| crystal | case | method | remark | iridium 4f7/2 electron binding energy below the Fermi level after calibration against a single experimental peak [eV] | ΔE$_{B}$(Ir 4f7/2) relative to the substrate line [eV] |
|---|---|---|---|---|---|
| 0.25 ML O(fcc)/Ir(111)-(2×2) | surface Ir atom (bonded to O and 9 Ir, and to C of the adsorbate; 1.0 Å below the adsorbate-free surface's top heavy atom) beside reacted CoCp(CO)2 (split into C6H5CoO (on Ir) and CO (on Ir)), surface coverage 0.98 nm⁻² | RPBE ΔSCF on r2SCAN+rVV10 geometries | its lab check passed, but had no case like this; other products may be lower | 60.93 | 0.13 |